First-principles data

PET-OMat-S+D3(BJ) (machine-learned potential) predicts that a nanosheet of Sn2TiSe6 (+3% uniaxial strain along a shortest lattice vector, other dimensions held) has a strain energy E_s of 6.336 meV/atom and a uniaxial stress (tension positive) of 1.616 N/m. DFT-LDA gives TiVP2 (space group Imm2) (+2.4% biaxial strain in the (010) plane) a strain energy E_s of 11.12 meV/atom and a direction-averaged in-plane stress σ_ip (positive for tension) of 5.332 GPa. MACE-MPA-0 (machine-learned potential) predicts that WHfO4 (space group Cmmm) (+2.4% biaxial strain in the (001) plane, other dimensions held) (remark: doubtful: it relaxed to a cell whose proportions differ from the given one's by over 8%) has a strain energy E_s of 15.66 meV/atom and a direction-averaged in-plane stress σ_ip (positive for tension) of 7.960 GPa. PET-MAD-S 1.6 (machine-learned potential) predicts that MoWTaP3 (space group No. 156) (+4.5% uniaxial strain along [0001]) has a strain energy E_s of 31.76 meV/atom and a uniaxial stress σ (positive in tension) of 15.88 GPa.